B_Al in Al3Ta(110) (Al termination, depth 4.0 Å) was studied in rev-vdW-DF2 (remark: this method missed its lab check on pure metals), where its reaction energy of B-for-Al substitution by BH3 gas, with 3/2 H2(g) and solid Al as by-products equals 0.31 eV.

Within r2SCAN+rVV10, an unsupported (001) nanosheet comprising 6 cationic layers of orthorhombic Pca21-HfO2 (c as the polar axis, each termination takes up 3 H2O per cell of area 26 Å², terminations named for their as-cleaved polarity) (remark: not checked against measurements; the film left that phase as it relaxed, and what it became depends on the search) is found to have an avg. bond length (cation layer no. 1 from the +P surface) of 2.119 Å, an avg. bond length (cation layer no. 2 from the +P surface) of 2.111 Å, an avg. bond length (cation layer no. 3 from the +P surface) of 2.111 Å, an avg. bond length (cation layer no. 4 from the +P surface) of 2.110 Å, an avg. bond length (cation layer no. 5 from the +P surface) of 2.112 Å and an avg. bond length (cation layer no. 6 from the +P surface) of 2.119 Å.